gaseous SeHCl, name: chlorohydridoselenium by binary-encounter-Bethe (BEB) theory on G0W0 levels//ωB97X-D3(BJ) (remark: not checked against measurements) -> 70 eV total electron ionisation (EI) cross-section 8.23 Å², 100 eV total electron ionisation (EI) cross-section 7.70 Å², 200 eV total electron ionisation (EI) cross-section 5.75 Å², 500 eV total electron ionisation (EI) cross-section 3.21 Å², 1000 eV total electron ionisation (EI) cross-section 1.90 Å²
pristine (110) facet of rutile-phase SnO₂, etch step *SnF2 + HF(g) → *SnF2-F + H (on 1 O) (HF splitting its H-F bond; once the site has reacted with 2 HF), A_cell = 1.29 nm² by r²SCAN+rVV10 (remark: sensitive to the slab's thickness) -> equilibrium length of the product's new Sn-F bond 2.05 Å
Ti_4 on clean Si(100)-p(2×2) with buckled dimers, lowest-energy geometry found, no chemical reaction with the support by rev-vdW-DF2 (remark: the same calculation in r2SCAN+rVV10 missed its lab check; may include a change of the surface itself; an atom lies within the surface; the intact adatom is only metastable; a much lower form may have been missed; rests on an intact structure that is metastable against reacting with the surface; the flat form isn't level) -> ΔE for detaching one adatom to infinite separation on the surface 0.50 eV
bond-breaking step that turns adsorbed Al(CH₃)₂Cl into adsorbed Al(CH₃)₂ plus chlorine adatom on Al/Ru-terminated RuAl(110) by harmonic transition-state theory on RPBE//rev-vdW-DF2 (remark: it probably has a faster way to split; no saddle, as the path falls straight to the products) -> log10 of the forward rate constant in s⁻¹ at 200 °C 11.0, log10 of the forward rate constant in s⁻¹ at 300 °C 11.2, log10 of the forward rate constant in s⁻¹ at 400 °C 11.4, 300 °C reverse rate constant per site at unit coverages, log10(k/s⁻¹) 10.7, log10 of the reactive uptake coefficient per gas-surface collision at T = 300 °C -0.2
single niobium atom on the (111) face of silver, unreacted with the surface by r²SCAN+rVV10 (remark: this method missed its lab check) -> adatom adsorption energy vs. free atom, sign chosen so that positive means bound 2.56 eV
beta-trisilicon tetranitride in P6₃/m, H in an interstitial position neighboring Al substituting for Si, N↑ − N↓ equivalent to 1 μB at q = -1 and 0 μB at q = -2 by HSE (remark: one charge is never the lowest (negative U); it has rearranged away from the named sites; the pair isn't bound at some charges) -> mass-weighted lattice relaxation ΔQ between the -1 and -2 charge states 2.91 amu^½ Å, maximum atomic displacement between charge states -1 and -2 0.82 Å
Re diffusing along the (101̄2)[12̄10] STGB of hcp Ru by GGA-PBEsol (remark: the same calculation in r2SCAN missed its lab check) -> Q = E_f + Em along [12̄10] (E_f = 0 if no defect must form) 4.05 eV, Q = E_f + Em along [101̄1̄] (E_f = 0 if no defect must form) 4.48 eV, activation energy in the easiest direction minus the bulk value -1.55 eV, activation energy of the triple product sδD_gb minus that of bulk diffusion (easiest direction) -1.60 eV
CH₃CH(CH₂)CH₃ transfer from Al(CH₃CH(CH₂)CH₃)3F* to the Al/Ir-terminated IrAl(110) surface to give Al(CH₃CH(CH₂)CH₃)2F* and CH₃CH(CH₂)CH₃* by r²SCAN+rVV10//rev-vdW-DF2 (remark: the same calculation in rev-vdW-DF2 missed its lab check; a bond is so stretched that an adsorbate may be little more than its pieces; the path may not begin at the reactant's pose; DFT didn't follow the whole path) -> Ea from the adsorbed reactant 0.58 eV
amorphous In-Zn oxide (In:Zn = 1:2), Zn atom (bonded to 3 O and 1 H; to 4 O without the defect; 1.69 Å from the defect) at an O vacancy holding one H (charge -1; as H on metal; the missing O was bonded to 4 Zn; nearest metals Zn at 1.8 Å, Zn at 1.8 Å, Zn at 2.0 Å, Zn at 2.1 Å and Zn at 2.9 Å) by HSE06 on r²SCAN geometries (remark: such values missed their lab check; a learned potential made the glass; it may ionize in a larger cell; metals trap two of the electrons, and in HSE06 such forms are almost never as stable as charge +1) -> electric quadrupole interaction constant C_Q(⁶⁷Zn) -15.9 MHz
gaseous In(SiCl3)Cl2, name: dichloro(trichlorosilyl)indium by G0W0@ωB97X-D3(BJ)//ωB97X-D3(BJ) (remark: not checked against measurements) -> binding energy of occupied level 2 counted down from the HOMO, degenerate levels counted once 11.6 eV, binding energy of occupied level 3 counted down from the HOMO, degenerate levels counted once 12.1 eV, binding energy of occupied level 4 counted down from the HOMO, degenerate levels counted once 12.4 eV, binding energy of occupied level 5 counted down from the HOMO, degenerate levels counted once 12.8 eV, binding energy of occupied level 6 counted down from the HOMO, degenerate levels counted once 13.4 eV, binding energy of occupied level 7 counted down from the HOMO, degenerate levels counted once 14.0 eV
(111)-oriented CdF₂ surface, reaction CdH* + F* → Cd vacancy + CdHF(g) at a top Cd atom (originally bonded to 7 F), 1.50 nm² slab cell by RPBE//r²SCAN+rVV10 (remark: not checked against measurements; a state may be metastable) -> etch product desorption energy 1.24 eV
P42/nmc tetragonal ZrO₂ containing 6.25% barium and 12.5% tantalum on the metal sites, σ = 0, single SQS configuration, Zr₂₆Ta₄Ba₂O₆₄ by DFT-LDA (remark: the same calculation in r2SCAN+rVV10 missed its lab check; the tetragonal cell is distorted, and is tetragonal only on average) -> direction-averaged clamped-strain static permittivity 31.7, lowest eigenvalue of the clamped static dielectric tensor 29.6, intermediate principal static dielectric constant at constant strain 31.0, maximum principal static dielectric constant, strain-clamped 34.6
the reaction TiCl4* + Si* → TiCl3* + SiCl* on Si/Ti-terminated Ti5Si3(0001) by r²SCAN+rVV10//rev-vdW-DF2 (remark: this method puts whole depositions too far uphill; run without spin, with rev-vdW-DF2's change with spin added; the program warned about an electronic state) -> reaction energy for separately adsorbed reactants and products -0.77 eV
amorphous mixed oxide of indium, gallium and zinc in the atomic proportions 1:4:1, Ga atom (bonded to 4 O; 2.87 Å from the defect) at interstitial H (charge -1; as H on metal; nearest metals Ga at 1.6 Å, Zn at 1.8 Å, Ga at 2.8 Å, Ga at 2.9 Å and Ga at 3.0 Å) by LAK on r²SCAN geometries (remark: such values missed their lab check; a learned potential made the glass; usually not the lowest form at this charge) -> nuclear quadrupole coupling constant C_Q of ⁷¹Ga 12.1 MHz
the gas-phase ion-pair formation e⁻ + CoCp(thf) → CoCp⁻ + THF⁺ + e⁻, thf: tetrahydrofuran by PBE0-D3(BJ)//ωB97X-D3(BJ) (remark: not checked against measurements; a structure keeps a stray imaginary mode) -> thermochemical reaction threshold ΔE(0 K) 9.29 eV
silicon (space group Fd-3m) substitutionally doped with indium to 3.9×10²⁰ atoms/cm³ (0.781 atomic percent), periodic neutral impurities, r2SCAN lattice of the undoped host, spin-orbit coupling neglected by LAK on r²SCAN geometries (remark: not checked against measurements; the mass is rough, as the band is strongly mixed) -> v_doped/v_undoped (band velocity at the Fermi surface, supercell folding corrected) 0.85
wurtzite AlN in P63mc, Be on Al's site next to Si on Al's site, charge +1, spin 1/2, about Cs symmetry, nucleus: N with 4 Al at 1.89 Å, 2.89 Å from the atom with the most spin by r²SCAN on HSE06 geometries -> e²Qq/h (¹⁴N) 0.23 MHz, Voronoi spin population of the atom 0.050 electrons
cubic hafnium(IV) carbide (HfC) in Fm3̄m, Sc substituting for Hf, chemical potentials bounded by the elemental phases or spontaneous vacancy formation, competing compounds not considered by PBEsol on r²SCAN geometries (remark: not checked against measurements) -> dissolution energy of Sc from bulk Sc (Hf-rich) 0.29 eV, dissolution energy of Sc from bulk Sc (C-rich) -0.93 eV
C diffusion along the coincidence interface of Ir(111) with bcc Ta(110), 6:5 lattice match, 19.5° rotation, strains of 0.8% and -1.3% in Ta by RPBE (remark: the same calculation in r2SCAN missed its lab check; an idealized interface; the defect probably lies lower away from the interface; a lower state lies just beyond the searched zone) -> relative stability of the C interstitial (energy above the lowest-energy C state there) 0.00 eV
monoclinic gallium sesquioxide, Mg substituting for Ga neighboring Be substituting for Ga, charge -1, spin 1/2, on the Ga site with 4 O at a mean 1.84 Å and the Ga site with 6 O at a mean 2.00 Å, about C1 symmetry, nucleus: Ga with 4 O at 1.83 to 1.86 Å, 3.36 Å from the atom with the most spin by PBEsol on HSE06 geometries -> nuclear quadrupole coupling constant (NQCC) of gallium-69 -17.0 MHz, Voronoi spin population of the atom -0.001 electrons
Cl occupying the oxygen site in amorphous 2:1:2 In-Ga-Zn oxide, original local environment of the O site: 1 Zn at 1.88 Å, 1 Ga at 2.07 Å, 2 In at 2.16 and 2.34 Å by HISS (remark: a learned potential made the glass; not checked against measurements; one site in one model; one of its charges may have a lower form; includes a lasting rearrangement of the glass) -> transition level ε(-/+) measured down from the CBM -0.36 eV
vapor-phase conversion of SnH(CH₃)₃ and AlH₃ into SnH₂(CH₃)₂ and AlH₂(CH₃) by exchange of ligands by PBE0-D3(BJ)//ωB97X-D3(BJ) (remark: not checked against measurements) -> enthalpic barrier at 298 K from infinitely separated reactants along the singlet reaction path 11.3 kJ mol⁻¹
pristine (110) facet of rutile-phase GeO₂, etch step Br2(g) → Br (on 1 Ge) + Br (on 1 O) (Br2 breaking its Br-Br bond), A_cell = 1.07 nm² by r²SCAN+rVV10 (remark: may be too low, as electrons may enter the slab's coarsely sampled conduction band; sensitive to the slab's thickness) -> TS bond distance of the Br–Br bond cleaved in the reaction 2.85 Å
gaseous MoCp2Cl, name: chlorobis(cyclopentadienyl)molybdenum by G0W0@ωB97X-D3(BJ)//ωB97X-D3(BJ) (remark: not checked against measurements) -> binding energy of occupied level 7 counted down from the HOMO, degenerate levels counted once 10.1 eV, binding energy of occupied level 8 counted down from the HOMO, degenerate levels counted once 10.3 eV, binding energy of occupied level 9 counted down from the HOMO, degenerate levels counted once 10.8 eV, binding energy of occupied level 10 counted down from the HOMO, degenerate levels counted once 10.9 eV, binding energy of occupied level 11 counted down from the HOMO, degenerate levels counted once 12.7 eV, binding energy of occupied level 12 counted down from the HOMO, degenerate levels counted once 13.4 eV
Zn_i in amorphous W₃₉Si₂₃N₃₈, initially placed in the largest voids and relaxed, averaged over sites by RPBE on r²SCAN geometries (remark: not checked against measurements; a learned potential made the glass; an estimate, as the glass settled further at some sites; the glass settled further at some sites) -> solution energy with bulk zinc as the reference state 0.42 eV
amorphous In-Ga-Zn oxide (In:Ga:Zn = 4:1:1), O atom (bonded to 2 In and 2 Ga; 2.62 Å from the defect) at interstitial H (charge -1; as H on metal; nearest metals Zn at 1.6 Å, In at 1.9 Å, Ga at 2.8 Å, In at 2.9 Å and Ga at 3.0 Å) by r²SCAN (remark: not checked against measurements; a learned potential made the glass; usually not the lowest form at this charge; includes a lasting rearrangement of the glass; without the cell's charged background, about 0.2 eV higher per unit of positive charge; with the core hole its sign may differ) -> initial-state O 1s core-level binding energy shift relative to the O average in the defect-free film 0.14 eV, ΔEB(O 1s, initial state) with respect to the same site in the defect-free cell -0.15 eV
indium zinc oxide (amorphous, 1 In per 1 Zn), Zn atom (bonded to 4 O; 3.10 Å from the defect) at interstitial H (charge +1; as a hydroxyl; nearest metals In at 2.6 Å, In at 2.6 Å, In at 2.8 Å, Zn at 2.9 Å and Zn at 3.1 Å) by r²SCAN (remark: such values missed their lab check; a learned potential made the glass) -> electric quadrupole interaction constant C_Q(⁶⁷Zn) -28.1 MHz, asymmetry parameter η of the electric field gradient tensor 0.56
(101)-oriented alpha-cristobalite SiO₂ with a silanol number of 4.9 OH/nm2 (all single silanols), reaction OH* + EtOH → OEt* + H2O (surface group's replacement), A_cell = 1.63 nm² by transition-state theory on HSE06-D3(BJ)//r²SCAN+rVV10 with a CCSD(T) cluster correction (remark: not checked against measurements) -> log10 of the reaction rate per free site (s⁻¹) from the gas phase at 1 Torr and 100 °C -10.1, log10 of the reaction rate per free site (s⁻¹) from the gas phase at 1 Torr and 200 °C -7.9, log10 of the reaction rate per free site (s⁻¹) from the gas phase at 1 Torr and 300 °C -6.4, log10 of the reaction rate per free site (s⁻¹) from the gas phase at 1 Torr and 400 °C -5.4, log_10 k(100 °C) for barrier crossing by the adsorbed reactant (k in s⁻¹) -8.4, log_10 k(200 °C) for barrier crossing by the adsorbed reactant (k in s⁻¹) -4.1
cubic gallium monophosphide, Sb substituting for Ga, ground-state structure at each charge state q by HSE (remark: not checked against measurements) -> transition level ε(+/2+) measured from the VBM 1.06 eV, pressure coefficient of the (+2/+1) transition level relative to the valence band maximum 13 meV/GPa, pressure coefficient of the energy separation from the (+2/+1) level up to the CBM -33 meV/GPa
gallium zinc oxide (amorphous, 1 Ga per 2 Zn), Zn atom (with a share of the trapped electrons; neighbours O at 1.92, 2.02 and 2.26 Å; nearest metal Ga at 2.38 Å; 4.93 Å from the defect) at an O vacancy holding one H (charge -1; as H on metal; the missing O was bonded to 1 Ga and 2 Zn; nearest metals Zn at 1.3 Å, Zn at 2.0 Å, Ga at 2.7 Å, Ga at 3.2 Å and Ga at 3.4 Å) by r²SCAN (remark: such values missed their lab check; a learned potential made the glass; metals trap two of the electrons, and in HSE06 such forms are almost never as stable as charge +1) -> electric quadrupole interaction constant C_Q(⁶⁷Zn) 33.0 MHz, asymmetry parameter η of the electric field gradient tensor 0.84
orthorhombic MgZnO₂ in Pmc2₁, Co substituting for Mg, ordered alloy by r²SCAN with HSE06 band edges (remark: less sure for a partly filled d or f shell; the host's gap may be too narrow; this method missed its lab check) -> transition level ε(+/2+) measured from the VBM 0.58 eV, transition level ε(+/2+) measured down from the CBM 3.29 eV, transition level ε(0/+) measured from the VBM 1.96 eV, transition level ε(0/+) measured down from the CBM 1.91 eV
O3≡Si• dangling bond near the SiO₂/Si₀.₇₅Ge₀.₂₅(110) interface, with the Si₀.₇₅Ge₀.₂₅ pseudomorphically strained to Si, 4.3 Å into the amorphous SiO2 from interface 2, total charge 0, reaction: Si• + H2S → Si-SH + H by HSE06 + transition-state theory with a kT/h prefactor (remark: one path at one site in one model; the bonds that change differ from those named; only one step of a longer route, starting from an intermediate; not checked against measurements) -> log10 k_−1 (k_−1 in s⁻¹, reverse step, ZPE-corrected) at 125 °C 6.3, log10 k_−1 (k_−1 in s⁻¹, reverse step, ZPE-corrected) at 400 °C 9.2